Computed values

r2SCAN+rVV10 gives a surface Mo atom (bonded to 2 O and 10 Mo, and to Cl of the adsorbate; 1.1 Å below the adsorbate-free surface's top heavy atom; one of 2 alike) beside reacted Cl2 (split into 2 × Cl (on Mo)) on Mo(110)-(2×1)-O (θ = 1/2, 3-fold hollow sites) (coverage 0.89 per nm²) (remark: other products may be lower) a shortest bond length Mo-O of 2.05 Å, a longest bond length Mo-O of 2.07 Å, a shortest bond length Mo-Mo of 2.69 Å, a longest bond length Mo-Mo of 3.17 Å and a bond length Mo-Cl (to the adsorbate) of 2.56 Å.